1. Zr2SiAsTe2 (P-4m2): r2SCAN+rVV10 Vzz at the As nucleus -17.3 ×10²¹ V/m², asymmetry parameter of the electric field gradient at As 0.00, As quadrupolar coupling constant CQ (absolute value) 130 MHz, maximum arsenic nuclear quadrupole resonance (NQR) frequency 64.9 MHz, Vzz at the Te nucleus -3.19 ×10²¹ V/m², asymmetry parameter of the electric field gradient at Te 0.67
2. NbMn3Pt12 (P4/mmm): DFT (r2SCAN) calculated Eg (with SOC) 0.00 eV
3. Tl2MnZr2Te6 (C2/m): r2SCAN+rVV10 shifted to the HSE06 gap long-wavelength refractive index 3.73, high-frequency relative permittivity 13.9, real refractive index (589 nm) 3.74, long-wavelength refractive-index anisotropy 0.283, birefringence Δn at 589 nm 0.404, lowest photon energy with direct absorption coefficient α_dir ≥ 1 μm⁻¹ 1.05 eV
4. Ho(C2O4)F·4H2O (C2/c): r2SCAN+rVV10 Vzz at the C nucleus 3.78 ×10²¹ V/m², asymmetry parameter of the electric field gradient at C 0.28, Vzz at the F nucleus 4.93 ×10²¹ V/m², asymmetry parameter of the electric field gradient at F 0.61
5. Nb7Te12 (C2/m): r2SCAN+rVV10 nearest-neighbour Nb–Te distance 2.78 angstrom
6. CsRhP2S7 (C2): r2SCAN+rVV10 average Bader volume of Cs 37.1 Å3, average Bader volume of Rh 14.2 Å3, average Bader volume of P 10.5 Å3, average Bader volume of S 28.4 Å3
7. RaB2O4 (Pbcn): DFT (r2SCAN) electron occupation of the 2p subshell per boron atom 1.1, centroid of the occupied B 2p PDOS (E_VBM = 0) -4.69 eV, electron occupation of the 2p subshell per oxygen atom 5.0, centroid of the occupied O 2p PDOS (E_VBM = 0) -2.65 eV
8. Cs2PtPa3O12 (R-3m): DFT (r2SCAN) formation energy -2.58 eV/atom
9. AgZn3F8 (Cm): DFT (r2SCAN) ratio of bulk to shear moduli (K/G) 2.49, vl 3.82 km/s, sound velocity vT (shear mode) 1.96 km/s, average speed of sound 2.19 km/s, Debye temperature TD 275 K, glass limit of κ_lat 0.77 W m⁻¹ K⁻¹
10. AuGaAl (F-43m): DFT (r2SCAN) D(EF) with spin-orbit interaction 0.27 per eV per atom
11. WGaAl4 (P6322): DFT (r2SCAN) Re εr at 633 nm wavelength 22, imaginary part of the dielectric function at 633 nm 28
12. Ca2Pd2ZnGa (Ibam): DFT (r2SCAN) nearest-neighbour Pd–Ga distance 2.55 angstrom, nearest-neighbour Pd–Zn distance 2.58 angstrom, nearest-neighbour Ca–Pd distance 3.14 angstrom
13. PuZn3As3 (R-3): DFT (r2SCAN) electron occupation of the 6d subshell per plutonium atom 2.3, electron occupation of the 5f subshell per plutonium atom 5.4, centroid of the occupied Pu 5f PDOS (E_VBM = 0) -1.28 eV, electron occupation of the 3d subshell per zinc atom 10, centroid of the occupied Zn 3d PDOS (E_VBM = 0) -7.76 eV, electron occupation of the 4s subshell per arsenic atom 1.6
14. K4Np3PuSe8 (R-3m): r2SCAN+rVV10 cell volume per atom 30.2 Å3/atom
15. Na3SF (Pnma): r2SCAN shifted to the HSE06 gap n (E ∥ a, λ = 589 nm) 1.81, nb(589 nm) 1.80, refractive index along the c axis at 589 nm 1.80
16. Rb2SrCu3F12 (C2/m): hybrid DFT (HSE06) calculated spin-resolved band gap (one channel) 2.23 eV